First-principles data

At the LAK on r²SCAN geometries level, an In atom (neighbours O at 2.06, 2.14, 2.16, 2.18, 2.29 and 2.42 Å; nearest metal Ga at 3.08 Å; 3.84 Å from the defect) at an O vacancy holding one H (charge 0; as H on metal; the missing O was bonded to 2 In, 1 Ga and 1 Zn; nearest metals In at 2.0 Å, Zn at 2.2 Å, Ga at 2.4 Å, In at 2.9 Å and Ga at 3.5 Å) in amorphous In-Ga-Zn-O (In:Ga:Zn = 2:3:1) (remark: not checked against measurements; a learned potential made the glass; it may ionize in a larger cell; the isotropic part lacks core polarization; this form is never the stable one in HSE06) shows an isotropic part of the ¹¹⁵In hyperfine tensor of 45.0 MHz, a weakest principal hyperfine coupling to the indium-115 nucleus of 41.3 MHz, an intermediate-magnitude principal value of the ¹¹⁵In hyperfine tensor of 41.7 MHz and a largest-magnitude eigenvalue of the In-115 hyperfine matrix of 51.9 MHz.

According to HSE06 on r²SCAN geometries, an In atom (neighbours O at 2.07, 2.09, 2.11, 2.20 and 2.23 Å; nearest metal In at 3.21 Å; 5.32 Å from the defect) at an O vacancy holding one H (charge 0; as H on metal; the missing O was bonded to 2 In and 2 Zn; nearest metals Zn at 2.0 Å, In at 2.1 Å, In at 2.1 Å, Zn at 3.2 Å and Zn at 3.5 Å) in amorphous In-Ga-Zn-O (In:Ga:Zn = 5:1:3) (remark: not checked against measurements; a learned potential made the glass; it may ionize in a larger cell; this method's Ga and In couplings were 30 to 70% too small in two measured radicals; the isotropic part lacks core polarization; this form is never the stable one in HSE06) has an isotropic part of the ¹¹⁵In hyperfine tensor of 84.8 MHz, a weakest principal hyperfine coupling to the indium-115 nucleus of 82.2 MHz, an intermediate-magnitude principal value of the ¹¹⁵In hyperfine tensor of 82.4 MHz and a largest-magnitude eigenvalue of the In-115 hyperfine matrix of 89.8 MHz.

According to DFT (r2SCAN), an In atom (neighbours O at 2.06, 2.09, 2.10, 2.15 and 2.28 Å; nearest metal Zn at 2.66 Å; 4.02 Å from the defect) at an O vacancy with one H 2.8 Å away (charge 0; as H on metal; the missing O was bonded to 2 In, 1 Ga and 1 Zn; the metals nearest to the vacant site are In at 1.2 Å, Zn at 1.9 Å, Ga at 2.5 Å, In at 3.2 Å and Zn at 3.4 Å) in amorphous In-Ga-Zn-O (In:Ga:Zn = 1:3:6) (remark: not checked against measurements; a learned potential made the glass; it may ionize in a larger cell; this method's Ga and In couplings were 30 to 70% too small in two measured radicals; the isotropic part lacks core polarization; this form is never the stable one in HSE06) has an isotropic part of the ¹¹⁵In hyperfine tensor of 154 MHz, a weakest principal hyperfine coupling to the indium-115 nucleus of 152 MHz, an intermediate-magnitude principal value of the ¹¹⁵In hyperfine tensor of 152 MHz and a largest-magnitude eigenvalue of the In-115 hyperfine matrix of 159 MHz.

According to LAK on r²SCAN geometries, an In atom (neighbours O at 2.14, 2.15, 2.21, 2.21, 2.30 and 2.40 Å; nearest metal Ga at 3.14 Å; 4.56 Å from the defect) at an O vacancy holding one H (charge 0; as H on metal; the missing O was bonded to 2 Ga and 1 Zn; nearest metals Zn at 1.8 Å, Ga at 2.0 Å, Ga at 2.8 Å, Ga at 3.7 Å and Ga at 4.0 Å) in amorphous InGaZnO4 of low density (5.24 g/cm³) (remark: not checked against measurements; a learned potential made the glass; the isotropic part lacks core polarization; this form is never the stable one in HSE06) has an isotropic part of the ¹¹⁵In hyperfine tensor of 86.0 MHz, a weakest principal hyperfine coupling to the indium-115 nucleus of 83.0 MHz, an intermediate-magnitude principal value of the ¹¹⁵In hyperfine tensor of 83.0 MHz and a largest-magnitude eigenvalue of the In-115 hyperfine matrix of 91.0 MHz.